compound & symmetry & functional & remark & formation energy per atom [eV/atom] \\
\hline
SrIrZnGa & R3m, rhombohedral & r2SCAN & - & -0.4 \\
K3Ta2BiO9 & P-3m1, trigonal & SCAN+rVV10 & - & -2.4 \\
Y2CuGa & Fm-3m, cubic & SCAN & - & -0.5 \\
In7N2P5 & R3m, rhombohedral & r2SCAN+D4 & - & -0.2 \\
NaGeH3 & R3m & RPA@r2SCAN & doubtful: it includes the strain energy of another functional's geometry & 0.0 \\
Mg2ZnI6 & C2/m, monoclinic & rVV10 & - & -1.2 \\
Al5As2Bi3 & R3m, rhombohedral & LAK & doubtful: it includes the strain energy of another functional's geometry & -0.1 \\
ordered CuIn0.5Ga0.5Te2 & I-42m, tetragonal & LDA & - & -0.1 \\
NiCu2Si & I-4m2, tetragonal & vdW-DF-cx & doubtful: it includes the strain energy of another functional's geometry & -0.2 \\
ScIr2AuB2 & Cmmm & MS0 & doubtful: it includes the strain energy of another functional's geometry & -0.3 \\
Ca4ZnCdAs4 & Cm & rev-vdW-DF2 & doubtful: it includes the strain energy of another functional's geometry & -1.0 \\
Sr2CoIrIn4 & Amm2, orthorhombic & r2SCAN & - & -0.3 \\
NaOsO3 & R-3c, rhombohedral & HSE06 & - & -1.3 \\
In4N2AsSb & Pmm2, orthorhombic & vdW-DF & - & 0.1 \\
ordered HgSe0.8Te0.2 & R3m, rhombohedral & PET-OMAD-S (machine-learned potential) & - & -0.2 \\
Cu2MnZrS4 & Fmm2, orthorhombic & HSE06 & - & -1.0 \\
Ca4Co4BCSi2 & C2/m, monoclinic & HSE06 & - & -0.1 \\
Ta2Nb2VN5 & P-6m2, hexagonal & PET-OMat-S (machine-learned potential) & - & -1.2 \\
Mo2VRh & P4/mmm, tetragonal & PET-OMat-S (machine-learned potential) & - & 0.0 \\
Al4CS2O2 & Cmc21, orthorhombic & LDA & - & -1.6 \\
ZrNi3B & Pm-3m, cubic & MACE-MPA-0 (machine-learned potential) & - & -0.3 \\
ZnMn3Te4 & R3m & optPBE-vdW & not the ground state & -0.1 \\
KSrP & R-3m & r2SCAN & - & -0.8 \\
Cs3GaF6 & P-1, triclinic & r2SCAN & - & -3.0 \\